First-principles data

1. chalcopyrite ZnGeAs2 (space group I-42d), +3.6% biaxial strain in the (001) plane, other dimensions held: PET-OMAD-S (machine-learned potential) strain energy 24.58 meV/atom, mean in-plane normal stress in the tension-positive convention 4.523 GPa
2. RuNiCu (space group I4mm): rev-vdW-DF2 calculated band gap 0.0 eV
3. HfZr2PbO8 (space group I-42m), under 7.5 GPa: DFT-PBEsol calculated lowest direct bandgap 2.294 eV
4. Hf6Mn3NiIr2 (space group Immm): r2SCAN+rVV10 net magnetization 0.1 Bohr magnetons per atom
5. CdMgSSe (space group Cm): hybrid DFT (HSE06) calculated band gap 2.6 eV
6. Co3Si (space group P63/mmc), +2.4% uniaxial strain along [0001]: DFT (r2SCAN) volume 10 Å^3/atom
7. Ca3ZnV2O8 (space group R-3m): DFT (r2SCAN) net magnetization 0.1 Bohr magnetons per atom
8. Cd4MgS4Te (space group I-4m2): DFT-PBEsol stiffness matrix element C33 62.46 GPa, stiffness matrix element C44 22.41 GPa, Poisson's ratio from the Hill-averaged bulk and shear moduli 0.366, aggregate compressional wave velocity V_P 4.060 km/s, transverse elastic wave velocity in the polycrystal 1.865 km/s, θ_D^el 211.4 K
9. HfNb2TaC4 (space group Pmmm): DFT-PBEsol density of states within about 0.2 eV of the Fermi energy 0.349 states/eV per atom, VRH shear modulus G 216.4 GPa, E_VRH 526.0 GPa, Poisson's ratio from the Hill-averaged bulk and shear moduli 0.215, aggregate compressional wave velocity V_P 7.386 km/s, transverse elastic wave velocity in the polycrystal 4.448 km/s
10. LaCu2Zn2 (space group I4/mmm): hybrid DFT (HSE06) calculated band gap 0.0 eV
11. La2Rh3Ge (space group R-3m), with the lattice vectors of Y2Rh3Ge: DFT (r2SCAN) density of states within about 0.2 eV of the Fermi energy 0.451 states/eV per atom, Drude ħω_p (rms average over x, y and z) 4.573 eV, free-carrier plasma energy in the ab plane 4.049 eV, Drude ħω_p (c-axis component) 5.472 eV, ρ × λ (directional average) 13.54 10⁻¹⁶ Ω m², ρλ figure of merit for basal-plane transport 16.25 10⁻¹⁶ Ω m²
12. Ti3W5 (space group C2): hybrid DFT (HSE06) calculated band gap 0.0 eV